{"compound": "ScZr2N3", "space_group": "P-3m1", "method": "r²SCAN", "theoretical VBM–CBM gap [eV]": 0.0}
{"compound": "Rb3SiS3", "space_group": "C2/m", "method": "HSE06", "theoretical VBM–CBM gap [eV]": 3.6}